According to DFT-r2SCAN, a Ge_Si center in γ-Nb5Si3 (1 in 12) (remark: doubtful: the cells may differ in a second way, such as a distortion that only some of them made, so their differences needn't come from the stated change) has a density of states within about 0.4 eV of the Fermi level of 0.582 states/eV per atom.